Calculated properties

r²SCAN+rVV10 gives the reaction Si2Cl6(g) + H* → SiCl3* + SiHCl3(g) (exchange with a surface group; the two bonds swap partners) at a surface Ge atom on H-covered Ge(110) (1.36 nm² cell) a d(Si–Ge) at the TS (bond formed) of 3.26 Å, a d(Si–H) at the TS (bond formed) of 1.48 Å, a d(Si–Si) at the TS (bond cleaved) of 2.58 Å, a d(Ge–H) at the TS (bond cleaved) of 2.65 Å and a lower bound on the imaginary frequency of the transition state of 105 cm⁻¹.